First-principles data

Compound	Space group	Case	Theory	Remark	Result
orthorhombic AgLiRh4	Pmmm, No. 47	+2.4% shear strain between [010] and [001]	HISS+SOC	-	density of electronic states g(E) within roughly 0.2 eV on either side of the Fermi level 0.532 states/eV per atom; ΔE vs. the undeformed cell 2.401 meV atom⁻¹; shear stress τ 2.293 GPa
CrB-type GeY	-	-3.6% uniaxial strain along [100], other dimensions held	MS-B86bl	-	density of electronic states g(E) within roughly 0.2 eV on either side of the Fermi level 0.503 states/eV per atom; Fermi velocity averaged over the Fermi surface 4.622 10⁵ m/s; uniaxial stress (+ tensile, − compressive) -6.088 GPa
tetragonal HfTiZr2	P4/mmm, No. 123	on the lattice of ScHfZr2	HSE06	-	density of electronic states g(E) within roughly 0.2 eV on either side of the Fermi level 1.254 states/eV per atom; Fermi velocity averaged over the Fermi surface 3.924 10⁵ m/s
Al4NAs3	Amm2	+1.5% biaxial strain in the (001) plane, other dimensions held	optB86b-vdW	doubtful: the average over energy may be far from the value at the Fermi level itself, and can even change the other way	density of electronic states g(E) within roughly 0.2 eV on either side of the Fermi level 0.112 states/eV per atom
Ti2Se	P63/mmc	-	r2SCAN	-	density of electronic states g(E) within roughly 0.2 eV on either side of the Fermi level 0.660 states/eV per atom
tetragonal CaIr2PbSi	I4mm, No. 107	on the lattice of CaIr2SiGe	vdW-DF-cx	-	density of electronic states g(E) within roughly 0.2 eV on either side of the Fermi level 0.270 states/eV per atom
trigonal CaCo2Ge2Y	P-3m1, No. 164	-	LDA	-	density of electronic states g(E) within roughly 0.2 eV on either side of the Fermi level 0.813 states/eV per atom
rock-salt InP	Fm-3m, No. 225	-1.5% uniaxial strain along [111]	r²SCAN-L	-	density of electronic states g(E) within roughly 0.2 eV on either side of the Fermi level 0.533 states/eV per atom; Fermi velocity averaged over the Fermi surface 6.559 10⁵ m/s; ΔE vs. the undeformed cell 1.430 meV atom⁻¹; uniaxial stress (+ tensile, − compressive) -1.401 GPa